{"formula": "trigonal Sr3Cu2Mg2P4", "sg": "P-3m1", "xc": "GGA-PBEsol", "bulk modulus B_0 [GPa]": 66}
{"formula": "TaNbGe", "sg": "Fmmm", "xc": "r²SCAN", "formation enthalpy [eV per atom]": -0.38}
{"formula": "tetragonal WMo2", "sg": "P4/nmm", "xc": "GGA-PBEsol", "ρ(300 K) [uOhm cm]": 5.9}
{"formula": "tetragonal Sr2CaRuO6", "sg": "I4/m", "xc": "GGA-PBEsol", "calculated energy gap [eV]": 0.00}
{"formula": "orthorhombic RbNbTe3", "sg": "Cmc21", "xc": "r²SCAN", "volume per atom [Å³/atom]": 35.2}
{"formula": "hexagonal ZrAgIn", "sg": "P63/mmc", "xc": "r2SCAN+SOC", "formation enthalpy [eV per atom]": -0.25}
{"formula": "triclinic KLa2TaS4O2", "sg": "P-1", "xc": "HSE", "calculated E_g^dir [eV]": 2.505}
{"formula": "rhombohedral HgCd4STe4", "sg": "R3m", "xc": "r²SCAN", "calculated E_g^dir [eV]": 0.312}
{"formula": "orthorhombic Cd2Be2SSe3", "sg": "Amm2", "xc": "HSE", "crystal density [g/cm^3]": 4.915, "mean nearest-neighbour (NN) spacing [Å]": 2.318, "unit-cell parameter a [Å]": 3.840, "unit cell dimension b [Å]": 7.763, "unit-cell edge length c [Å]": 11.60, "mean bond length between the Be site and its 4 nearest neighbours [Å]": 2.256}
{"formula": "spinel copper(II) gallate", "measured": "a = 8.304 Å (spinel)", "xc": "r²SCAN", "mean nearest-neighbour (NN) spacing [Å]": 1.975, "unit-cell parameter a [Å]": 8.321, "avg. distance from Ga to its 6 NNs [Å]": 1.988}
{"formula": "orthorhombic TaWPd6", "sg": "Cmmm", "xc": "PBEsol+DMFT", "calculated energy gap [eV]": 0.00}
{"formula": "cubic NbV2Mo", "sg": "F-43m", "xc": "rSCAN", "calculated energy gap [eV]": 0.00}